silylation channel of the gas-phase IrCl3 + Si2H6 reaction leading to Ir(SiH3)Cl2 + SiH3Cl / r2SCAN-D4//ωB97X-D3(BJ) (remark: not checked against measurements; strong spin-orbit coupling is left out) / activation enthalpy at 298 K relative to the separated reactants on the triplet surface -58.0 kJ mol⁻¹
gas-phase reaction CoCp2 + SiH(NH2)3 → CoHCp + Si(NH2)3(cyclo[CHCHCHCHCH]), second reactant: a molecular model of a hydride on nitride; surface modeled: silicon nitride / PW6B95-D3(BJ)//ωB97X-D3(BJ) (remark: not checked against measurements; the saddle lies below the separated products; another of the model's groups binds in the highest saddle, which may lie too low) / activation enthalpy at 298 K relative to the separated reactants on the doublet surface 108.5 kJ mol⁻¹
gas-phase reaction TaF4(OiPr) → TaHF4 + Me2CO / r2SCAN-D4//ωB97M-V (remark: not checked against measurements; the saddle lies below the separated products) / single-step enthalpy barrier at 298 K 155.4 kJ mol⁻¹
reaction of SiH(CH3)3 with CH3OH to form Si(CH3)3(OCH3) and H2 in the gas phase / r2SCAN-D4//ωB97X-D3(BJ) (remark: the same calculation in ωB97M-V missed its lab check on activation energies) / singlet TS enthalpy relative to isolated reactants (T = 298 K) 126.4 kJ mol⁻¹
reaction of RhCl3 with HCOOH to form Rh(HCOO)Cl2 and HCl in the gas phase / ωB97M-V//ωB97X-D3(BJ) (remark: this method missed its lab check on activation energies; the saddle lies below the separated products; a ground state's spin is unsure) / singlet TS enthalpy relative to isolated reactants (T = 298 K) -24.7 kJ mol⁻¹
gas-phase reaction ZnHPh → Zn + C6H6 / ωB97M(2)//PBE0-D3(BJ) (remark: not checked against measurements) / single-step enthalpy barrier at 298 K 352.6 kJ mol⁻¹
the gas-phase ligand exchange WCl6 + SiH3N(CH3)2 → W(N(CH3)2)Cl5 + SiH3Cl / r2SCAN-D4//ωB97X-D3(BJ) (remark: not checked against measurements; part of the path wasn't followed, so the barrier may be higher) / singlet TS enthalpy relative to isolated reactants (T = 298 K) 104.8 kJ mol⁻¹
gas-phase reaction WCl4 + H2 → WHCl3 + HCl / r2SCAN-D4//PBE0-D3(BJ) (remark: not checked against measurements; oxidative addition wasn't searched) / one-step enthalpic barrier at 298 K, measured from the isolated reactants 111.6 kJ mol⁻¹
the gas-phase reaction Al(N(CH3)2)2I → AlH(N(CH3)2)I + CH3NCH2 / PBE0-D3(BJ) (remark: the same calculation in ωB97M-V missed its lab check on main-group barriers; the saddle lies below the separated products) / single-step activation enthalpy at 298 K 166.9 kJ mol⁻¹ / entropy change on activation at 298 K and 1 bar, one step 8 J/(mol K)
the gas-phase ligand exchange RhCl3 + Zn(C2H5)2 → Rh(C2H5)Cl2 + Zn(C2H5)Cl / PBE0-D3(BJ)//ωB97X-D3(BJ) (remark: not checked against measurements; a ground state's spin is unsure) / singlet TS enthalpy relative to isolated reactants (T = 298 K) -37.1 kJ mol⁻¹
gas-phase reaction Ta(tBu)F4 → TaHF4 + Me2C=CH2 / ωB97M-V//PBE0-D3(BJ) (remark: not checked against measurements) / single-step enthalpy barrier at 298 K 132.5 kJ mol⁻¹ / ΔG^‡ for one step at 298 K, 1 bar 137 kJ mol⁻¹ / ΔG^‡ for one step at 500 K, 1 bar 140 kJ mol⁻¹ / ΔG^‡ for one step at 700 K, 1 bar 144 kJ mol⁻¹
gas-phase protolysis Ru(C2H5)Cp(CO)2 + CH3OH → Ru(C2H5)(CH3O)(CO)2 + CpH / PBE0-D3(BJ)//ωB97X-D3(BJ) (remark: the same calculation in ωB97M-V missed its lab check on activation energies; the saddle lies below the separated products; part of the path wasn't followed, so the barrier may be higher) / singlet TS enthalpy relative to isolated reactants (T = 298 K) 122.5 kJ mol⁻¹
gas-phase reaction Rh(hfac)(cod) + H2 → RhH(cod) + Hhfac, cod: 1,5-cyclooctadiene, hfac: hexafluoroacetylacetonato / PBE0-D3(BJ) (remark: not checked against measurements; the saddle lies below the separated products; oxidative addition wasn't searched) / one-step enthalpic barrier at 298 K, measured from the isolated reactants 94.2 kJ mol⁻¹ / entropic term ΔS‡ of the one-step barrier at 298 K and 1 bar, measured from separated reactants -105 J/(mol K)
the gas-phase reaction SiH2Cl2 + H2O → SiH2Cl(OH) + HCl / CCSD(T)//PBE0-D3(BJ) (remark: not checked against measurements; the barrier from the reactants' complex may be much higher) / one-step enthalpic barrier at 298 K, measured from the isolated reactants 64.2 kJ mol⁻¹
formation of RhH(NH2)Cl3 from RhCl3 and NH3 by gas-phase oxidative addition / r2SCAN-D4//ωB97X-D3(BJ) (remark: the same calculation in ωB97M-V missed its lab check on activation energies; a ground state's spin is unsure) / activation enthalpy at 298 K relative to the separated reactants on the triplet surface -4.9 kJ mol⁻¹
gas-phase reaction Si(OCH3)3(CH2CH2CH3) + cyclo[OSiH2OSiH2OSiH2OSiH2] → Si(OCH3)2(CH2CH2CH3)(OSiH2OSiH2OSiH2OSiH2OCH3), second reactant: a molecular model of a siloxane ring of four Si; surface modeled: silica / PW6B95-D3(BJ)//ωB97X-D3(BJ) (remark: not checked against measurements) / singlet TS enthalpy relative to isolated reactants (T = 298 K) 66.4 kJ mol⁻¹
gas-phase reaction SiH3(NHtBu) → SiH3(NH2) + Me2C=CH2 / PBE0-D3(BJ) (remark: not checked against measurements) / single-step enthalpy barrier at 298 K 281.9 kJ mol⁻¹ / single-step entropy of the transition state relative to the reactants at 298 K and 1 bar 11 J/(mol K)
gas-phase reaction between MoO2I2 and Si2H6 yielding the addition product MoO(SiH3O)(SiH3)I2 / PBE0-D3(BJ)//ωB97X-D3(BJ) (remark: not checked against measurements) / singlet TS enthalpy relative to isolated reactants (T = 298 K) 116.7 kJ mol⁻¹
gas-phase reaction Al(N(CH3)2)2(CH3) → AlH(N(CH3)2)(CH3) + CH3NCH2 / RPBE//PBE0-D3(BJ) (remark: the same calculation in ωB97M-V missed its lab check on main-group barriers) / single-step activation enthalpy at 298 K 154.8 kJ mol⁻¹
the gas-phase reaction TeH(NEt2) → TeH(NHEt) + C2H4 / ωB97M-V//PBE0-D3(BJ) (remark: not checked against measurements) / single-step enthalpy barrier at 298 K 273.9 kJ mol⁻¹ / ΔG^‡ for one step at 298 K, 1 bar 272 kJ mol⁻¹ / ΔG^‡ for one step at 500 K, 1 bar 271 kJ mol⁻¹ / ΔG^‡ for one step at 700 K, 1 bar 271 kJ mol⁻¹
gas-phase reaction WHCl4 → WCl3 + HCl / ωB97M-V//PBE0-D3(BJ) (remark: not checked against measurements; spin-contaminated; the products need a change of spin) / single-step enthalpy barrier at 298 K 161.6 kJ mol⁻¹ / ΔG^‡ for one step at 298 K, 1 bar 155 kJ mol⁻¹ / ΔG^‡ for one step at 500 K, 1 bar 152 kJ mol⁻¹ / ΔG^‡ for one step at 700 K, 1 bar 149 kJ mol⁻¹
gas-phase reaction cyclo[CH(SiI3)CHCHCHCH] → cyclo[C(SiI2)CHCHCHCH] + HI / ωB97M-V//PBE0-D3(BJ) (remark: this method missed its lab check on main-group barriers) / single-step activation enthalpy at 298 K 278.8 kJ mol⁻¹
gas-phase reaction Al(N(CH3)2)2(dmap) → AlH(N(CH3)2)(dmap) + CH3NCH2, dmap: 1-dimethylamino-2-propoxide / ωB97M(2)//PBE0-D3(BJ) (remark: the same calculation in ωB97M-V missed its lab check on main-group barriers) / single-step activation enthalpy at 298 K 215.6 kJ mol⁻¹
vapor-phase ligand metathesis of IrCl3 with Si2H6 giving IrHCl2 and SiH3SiH2Cl / PW6B95-D3(BJ)//ωB97X-D3(BJ) (remark: not checked against measurements; strong spin-orbit coupling is left out) / activation enthalpy at 298 K relative to the separated reactants on the triplet surface -96.3 kJ mol⁻¹
the gas-phase reaction GaCl2(NEt2) → GaHCl2 + EtN=CHMe / PBE0-D3(BJ) (remark: not checked against measurements) / single-step enthalpy barrier at 298 K 155.7 kJ mol⁻¹ / single-step entropy of the transition state relative to the reactants at 298 K and 1 bar -10 J/(mol K)
gas-phase reaction Si(CH3)2(N(CH3)2)2 + SiH3NHSiH3 → Si(CH3)2(N(CH3)2)(N(SiH3)2) + HN(CH3)2, second reactant: a molecular model of an imide bridge; surface modeled: silicon nitride / PW6B95-D3(BJ)//ωB97X-D3(BJ) (remark: not checked against measurements) / singlet TS enthalpy relative to isolated reactants (T = 298 K) 95.2 kJ mol⁻¹
gas-phase reaction between SiHCl3 and CF3 yielding SiCl3 and CHF3 by abstraction / CCSD(T)//ωB97X-D3(BJ) (remark: the same calculation in ωB97M-V missed its lab check on activation energies) / activation enthalpy at 298 K relative to the separated reactants on the doublet surface 27.0 kJ mol⁻¹
gas-phase reaction SiMe3(nBu) → SiHMe3 + C4H8, C4H8: 1-butene / ωB97M-V//PBE0-D3(BJ) (remark: not checked against measurements) / single-step enthalpy barrier at 298 K 358.1 kJ mol⁻¹ / ΔG^‡ for one step at 298 K, 1 bar 357 kJ mol⁻¹ / ΔG^‡ for one step at 500 K, 1 bar 356 kJ mol⁻¹ / ΔG^‡ for one step at 700 K, 1 bar 355 kJ mol⁻¹
the gas-phase reaction SiMe3(OEt) + HF → SiMe3F + EtOH / ωB97M-V//PBE0-D3(BJ) (remark: not checked against measurements; the barrier from the reactants' complex may be much higher) / one-step enthalpic barrier at 298 K, measured from the isolated reactants 64.9 kJ mol⁻¹ / Gibbs free energy of activation at 298 K and 1 bar (one step, relative to separated reactants) 110 kJ mol⁻¹ / Gibbs free energy of activation at 500 K and 1 bar (one step, relative to separated reactants) 141 kJ mol⁻¹ / Gibbs free energy of activation at 700 K and 1 bar (one step, relative to separated reactants) 173 kJ mol⁻¹
gas-phase reaction WO2HI → WO2 + HI / CCSD(T)//PBE0-D3(BJ) (remark: not checked against measurements; the saddle lies below the separated products) / single-step enthalpy barrier at 298 K 320.8 kJ mol⁻¹
gas-phase reaction MoEt6 + H2O → MoEt5(OH) + C2H6 / CCSD(T)//PBE0-D3(BJ) (remark: not checked against measurements; the barrier from the reactants' complex may be much higher) / one-step enthalpic barrier at 298 K, measured from the isolated reactants 72.6 kJ mol⁻¹
the gas-phase abstraction RhCl3 + H → RhCl2 + HCl / r2SCAN-D4//ωB97X-D3(BJ) (remark: the same calculation in ωB97M-V missed its lab check on activation energies; the saddle lies below the separated products; a ground state's spin is unsure) / activation enthalpy at 298 K relative to the separated reactants on the doublet surface -218.2 kJ mol⁻¹